First-principles data

Task: estimate the HSE06 result for Ta$_{3}$NbW$_{2}$Co$_{2}$ in Pmm2 (remark: doubtful: a missing or small moment may come from starting with too little spin, or none).
Answer: energy of formation 0.10 eV per atom

Task: estimate the HSE06 result for PtNi3Cu3Al in R3m.
Answer: energy of formation -0.13 eV per atom

Task: estimate the SevenNet-l3i5 (machine-learned potential) result for Ru$_{7}$Al in I4/mmm.
Answer: energy of formation -0.05 eV per atom

Task: estimate the PBEsol result for Ti$_{4}$Co$_{2}$CuIn$_{4}$ in P2/m.
Answer: energy of formation -0.27 eV per atom

Q: What does MS2 give for Ag$_{3}$In$_{2}$ in P$\bar{3}$m1 (remark: doubtful: it includes the strain energy of another functional's geometry)?
A: The energy of formation is -0.04 eV per atom.

Q: What does PBEsol give for NbAgCu$_{4}$ in F$\bar{4}$3m?
A: The energy of formation is 0.08 eV per atom.

Task: estimate the PBEsol result for BaCu2O3 in Cmmm.
Answer: energy of formation -1.33 eV per atom

Q: What does BLYP give for BiHfSr2O6 in P21/c, monoclinic (remark: doubtful: it includes the strain energy of another functional's geometry)?
A: The energy of formation is -2.61 eV per atom.